GaAlSb<sub>2</sub> (R3m, No. 160), neutral Va<sub>Al</sub>, Al-rich chemical potentials by r2SCAN meta-GGA → defect formation energy 2.84 eV
Zr<sub>5</sub>O<sub>2</sub>N (C2/c, No. 15) by DFT-LDA → magnetic moment per atom 0.00 μB/atom